Simulation summary

1. reaction CHF3(g) + e⁻ → CHF2⁺(g) + F(g) + 2e⁻: ωB97M-V//ωB97X-D3(BJ) thermochemical threshold energy at 0 K 14.04 eV
2. gas-phase reaction HfF4(AsH3) → HfF4 + AsH3: a collision-limit estimate on CCSD(T)//PBE0-D3(BJ) (remark: not checked against measurements; at the collision or kT/h limit) log10 of an upper bound on the high-pressure rate constant in s⁻¹ (200 °C) 13.0
3. Al0.75Sc0.25N with 16.7% cation-site Y doping in the layered-hexagonal (h-BN-type) phase, layers held planar, lattice-matched in plane to wurtzite (0001), biaxially strained by +3%, one SQS supercell (Al28Sc12Y8N48): LDA (remark: not checked against measurements) energy relative to the wurtzite film 60.7 meV per formula unit
4. wurtzite aluminium nitride, migration of the P_N–V_N pair, path: the lowest for long-range travel within one plane, charge +1: r2SCAN (remark: not checked against measurements) migration barrier 4.94 eV
5. PdAl (space group P213), randomly distributed Pd vacancies, defect-to-lattice-site ratio 6.2:100, corresponding to 12% of the palladium positions: r2SCAN on PBEsol geometries rough share of the projected density of states at the Fermi level (on Al) 19 %, rough share of the projected density of states at the Fermi level (on Pd) 81 %
6. a-SiO2 with a surface OH coverage of 4.1 per nm², reaction [C2H3O2]* + HfCp2Me2 → Me* + [C2H3O2]Hf(C5H5)2Me (HfCp2Me2 = bis(cyclopentadienyl)dimethylhafnium) at a full inhibitor layer of acetic acid (bound by AcOH + OH* → C2H3O2* + H2O; 3.4 per nm²), lateral cell area: 1.45 nm²: HSE06-D3(BJ)//r2SCAN+rVV10 (remark: not checked against measurements; one patch of a glass that a learned potential made; the slab has a lower form) reaction energy (from the separated reactants to the adsorbed products) -1.72 eV
7. amorphous indium gallium zinc oxide with an atomic ratio of In:Ga:Zn = 5:1:3, O atom (bonded to 3 In and 1 Zn; 2.67 Å from the defect) at an O vacancy holding one H (charge -1; as H on metal; the missing O was bonded to 2 In, 1 Ga and 1 Zn; nearest metals Ga at 2.0 Å, In at 2.2 Å, In at 2.2 Å, Zn at 2.3 Å and In at 3.4 Å): LAK on r2SCAN geometries (remark: such values missed their lab check; a learned potential made the glass; it may ionize in a larger cell; metals trap two of the electrons, and in HSE06 such forms are almost never as stable as charge +1) quadrupole coupling C_Q of ¹⁷O -3.29 MHz
8. zinc(II) bromide (ZnBr2) (space group I41/acd): rev-vdW-DF2 (remark: not checked against measurements) harmonic free energy of formation at 200 °C (from solid Zn and Br2 gas at 1 bar) -0.824 eV/atom, harmonic free energy of formation at 300 °C (from solid Zn and Br2 gas at 1 bar) -0.773 eV/atom, harmonic free energy of formation at 400 °C (from solid Zn and Br2 gas at 1 bar) -0.723 eV/atom
9. nonpolar o-phase (Pbcn) Hf0.5Zr0.5O2 (001) film with 6 layers of metal ions and vacuum on both sides, orientation given in the axes of a 5.0 × 5.7 × 5.2 Å cell, Hf planes alternating with Zr planes, both faces clean: HSE06 on r2SCAN+rVV10 geometries (remark: not checked against measurements; the k-mesh can miss a band edge) ionisation energy (mean of both faces) 7.57 eV, electron affinity (mean of both faces) 2.44 eV, computed band gap (counting any surface states) 5.13 eV
10. gas-phase reaction Nb(NEtMe)5 → NbH(NEtMe)4 + MeN=CHMe: r2SCAN-D4//PBE0-D3(BJ) (remark: not checked against measurements) reaction enthalpy at 298 K 130.5 kJ/mol
11. the gas-phase reaction BMe2Cl → BMeCl + Me: CCSD(T)//PBE0-D3(BJ) (remark: not checked against measurements) bond dissociation enthalpy at 298 K 434.0 kJ/mol
12. appearance of O⁺ from gaseous NbOCl3 under electron impact (co-products: NbCl3 + 2 e⁻): PBE0-D3(BJ)//ωB97X-D3(BJ) (remark: not checked against measurements) thermochemical threshold energy at 0 K 21.12 eV
13. amorphous InGaZnO4 (cooled at 270 K/ps), O atom (bonded to 1 In, 1 Ga and 2 Zn at 1.91 to 2.29 Å), defect-free, quenched sample 8: HSE06 on r2SCAN geometries (remark: such values missed their lab check; a learned potential made the glass) quadrupole coupling C_Q of ¹⁷O -4.44 MHz
14. one Xe atom on free-standing graphene with a ten-atom hole (two fused rings) whose 8 rim atoms each carry one H, at the transition state for permeation: r2SCAN+rVV10 distance from the sheet's mid-plane 0.01 Å, lateral distance from the defect's centre 0.00 Å, Bader charge of Xe 0.04 e, shortest distance from the guest Xe to the sheet's H 2.72 Å, shortest distance from the guest Xe to the sheet's C 3.40 Å, widening of the opening (mean in-plane move of the nearest atoms away from the guest) 0.09 Å
15. the aqueous equilibrium [Ru(C4H4O6)(H2O)4]⁺ ⇌ [Ru(C4H3O6)(H2O)3] + H2O + H⁺, ligand, in any protonation state: L-tartrate: r2SCAN-D4/SMD//B3LYP-D4 with no outer waters and a literature proton hydration energy (remark: the same calculation in ωB97M-V/SMD missed its lab check; the method's mean absolute error on like measurements is 4.0 log units) pKa at 25 °C -3.4
16. amorphous In-Ga-Zn oxide (In:Ga:Zn = 10:1:1), O atom (neighbours In at 2.07 Å (which has 5 O), In at 2.15 Å (6 O), In at 2.19 Å (6 O)), defect-free, quenched sample 2: HSE06 ΔSCF on r2SCAN geometries (remark: not checked against measurements; a learned potential made the glass) core-level O 1s binding-energy shift (relative to its element's mean in the defect-free film) -0.51 eV
17. Pca2_1 ZrO2 (100) slab in vacuum (6 cation layers), polar axis c, 1×2 cell, bare, doped with 1 Si for Zr per 51 Å² cell, dopants in the second cation layer: r2SCAN on r2SCAN+rVV10 geometries (remark: not checked against measurements; includes the doped film's leaving its phase) solution energy (taking up α-cristobalite and giving off monoclinic ZrO2) 0.274 eV per Si, change on doping in the vacuum-level step (face near the dopants minus far face) -0.06 eV
18. a free-standing (111) film of 2 cation layers cut from polar orthorhombic (Pca21) HfO2, polar axis c, in-plane lattice relaxed, with areas as cut, bare, faces named by its polarization as cut: HSE06 on r2SCAN+rVV10 geometries (remark: not checked against measurements; the film left that phase as it relaxed, and what it became depends on the search; the k-mesh can miss a band edge) ionisation energy (polarization's positive face) 8.25 eV, ionisation energy (polarization's negative face) 8.25 eV, electron affinity (polarization's positive face) 2.19 eV, electron affinity (polarization's negative face) 2.19 eV, computed band gap (counting any surface states) 6.06 eV
19. gas-phase reaction Ti(NMe2)4 + H2O → Ti(NMe2)3(OH) + HNMe2: ωB97M-V//PBE0-D3(BJ) (remark: not checked against measurements; the barrier from the reactants' complex may be much higher) activation enthalpy at 298 K (one step, from separated reactants) 4.4 kJ/mol, Gibbs energy of activation at 298 K and 1 bar (one step, from separated reactants) 53 kJ/mol, Gibbs energy of activation at 500 K and 1 bar (one step, from separated reactants) 85 kJ/mol, Gibbs energy of activation at 700 K and 1 bar (one step, from separated reactants) 117 kJ/mol
20. bare molybdenum(110), p-toluidine adsorbed, lateral cell area: 1.12 nm²: optB88-vdW//r2SCAN+rVV10 (remark: not checked against measurements) molecular adsorption energy (negative if bound) -3.02 eV
21. H-covered 4H-SiC(000-1) with bilayer steps, apart from the reacting sites, reaction PH2* → PH* + H* (decomposition of an adsorbed fragment; the group's H moves to a surface Si atom that is two bonds from its site) at two neighbouring atoms of a step's edge (Si-PH2 and bare Si), 2.62 nm² slab cell: ωB97M-V//r2SCAN+rVV10 with a CCSD(T) cluster correction (remark: not checked against measurements) reaction energy -0.39 eV
22. interstitial hydrogen in a stack of amorphous Al2O3 sandwiched between Mo(110) electrodes, site 5.9 Å from the electrode's outer plane (interface 1, in a-Al2O3), 8.9×10¹³ /cm²: HSE06 (remark: one site in one model) charge state at the electrode's Fermi level 1 e, number of Bader electrons that the electrode gains from the defect 0.30, length of the H atom's shortest bond, to O 0.960 Å, Bader charge of the H atom 0.60 e
23. diamond cubic Si (space group Fd-3m), Au on Si's site next to C on Si's site, net spin 1 μB at charge 0 and 2 μB at charge -1: HISS + one-dimensional multiphonon theory with HSE06 coupling (remark: the spin is unsure; from an extrapolated curve; other routes probably dominate; such values missed their lab check badly, and real capture can be far faster) direct multiphonon capture cross-section at 300 K (hole capture at charge -1) 6.3e-22 cm²
24. Fe (single atom) / free-standing 1L h-BN with divacancy: HSE06+rVV10 on r2SCAN+rVV10 geometries (remark: the same calculation in r2SCAN+rVV10 missed its lab check) binding energy (at its deepest site, against the free atom, positive if bound) 7.32 eV, energy relative to the free atom (at the transition state for passing through) -7.18 eV, energy relative to an adatom on the pristine sheet (at its deepest site) -7.33 eV, energy relative to an adatom on the pristine sheet (at the transition state for passing through) -7.18 eV
25. aqueous cleavage of the Al-O bond of [Al(OH)3-OSi(OH)3]⁻ (a cluster model of a silicate of Al) by water, +3 explicit H2O, pure H2O, hydrolysis: PBE0-D3(BJ)/SMD//B3LYP-D4 (remark: this method missed its lab check; includes the metal's uptake of water; the metal may hold too few waters; forms with a further bridge, which can be much lower, were left out) Gibbs energy of the reactant complex relative to the separated reactants (25 °C) -6.5 kJ/mol, Gibbs energy of the transition state relative to the separated reactants (Al-O breaks and 2 H transfers, 25 °C) 60.2 kJ/mol, Gibbs energy of the product complex relative to the separated reactants (25 °C) 8.5 kJ/mol
26. *CH3N(CH)CH2 → *CH3N(CH)CH + *H over Ni(111): harmonic transition-state theory on r2SCAN+rVV10//rev-vdW-DF2 (remark: the same calculation in rev-vdW-DF2 missed its lab check on barriers) log10 of the forward rate constant in s⁻¹ (200 °C) 9.7, log10 of the forward rate constant in s⁻¹ (300 °C) 10.5, log10 of the forward rate constant in s⁻¹ (400 °C) 11.0, log10 of the backward rate constant in s⁻¹ (300 °C, per site at unit coverages) 8.1
27. B diffusion toward the bulk at the Si-terminated (111) surface of C54 TiSi2, axes a < b < c, 1.5 B atoms/nm², from its most stable site up to 2.15 Å deep to that 2.15 to 4.3 Å deep: r2SCAN+rVV10 + harmonic transition-state theory on rescaled rev-vdW-DF2 geometries and vibrations (remark: not checked against measurements; the clean surface is partly reconstructed) log10 of the rate constant in s⁻¹ (200 °C) -2.7, log10 of the rate constant in s⁻¹ (300 °C) 0.1, log10 of the rate constant in s⁻¹ (400 °C) 2.0
28. reaction Ru(cymene)(chd)* → Ru(cyclo[C(C(CH3)2)CHCHC(CH3)CHCH])(chd)* + H* on Ru(0001) precovered with 5.7 NH per nm², 1.59 nm² cell, chd: 1,3-cyclohexadiene, cymene: p-cymene: rev-vdW-DF2 (remark: the barrier may be too high, as the path starts above the reactants' lowest state) C-H distance in the transition state (breaking bond) 1.50 Å, magnitude of the transition state's imaginary frequency (rigid slab) 895 cm-1, net Bader charge on the adsorbate in the transition state -0.37 e, zero-point correction to the forward barrier -0.26 eV
29. gas-phase dissociative electron attachment e⁻ + SiMe2(OMe)2 → SiMe2(OMe) + OCH3⁻: PBE0-D3(BJ)//ωB97X-D3(BJ) (remark: not checked against measurements) thermochemical threshold energy at 0 K 3.50 eV
30. a-GaZnO (Ga:Zn = 1:5), Zn atom (neighbours O at 1.92, 1.98, 2.03 and 2.05 Å; nearest metal Zn at 2.85 Å; 4.3 Å from the defect) at an O vacancy (charge +1; the missing O was bonded to 2 Ga and 1 Zn; nearest metals Ga at 1.6 Å, Zn at 2.0 Å, Ga at 2.9 Å, Zn at 3.0 Å and Ga at 3.4 Å): r2SCAN (remark: not checked against measurements; a learned potential made the glass; the isotropic part lacks core polarization; this form is never the stable one in HSE06) isotropic ⁶⁷Zn hyperfine coupling 10.1 MHz, principal ⁶⁷Zn hyperfine value (smallest in size) 9.5 MHz, principal ⁶⁷Zn hyperfine value (middle in size) 9.7 MHz, principal ⁶⁷Zn hyperfine value (largest in size) 11.2 MHz
31. 2H-molybdenum(IV) telluride, B incorporated on the Te sublattice: HSE06 highest stable charge 0.00 e, lowest stable charge -1 e
32. an O vacancy near the interface of amorphous SiO2 on amorphous InGaZnO4 (model 2), 1.2 Å into the amorphous InGaZnO4 from interface 1, total charge +2, reaction: H in the O vacancy + H on a nearby anion → the vacancy + H2: r2SCAN (remark: one path at one site in one model; the reactants have a lower arrangement; only H's modes are counted; not checked against measurements) zero-point correction to the forward barrier (with hydrogen) -0.133 eV, zero-point correction to the forward barrier (with deuterium) -0.094 eV, zero-point correction to the reverse barrier (with hydrogen) -0.027 eV, zero-point correction to the reverse barrier (with deuterium) -0.019 eV, zero-point correction to the reaction energy (with hydrogen) -0.106 eV, zero-point correction to the reaction energy (with deuterium) -0.075 eV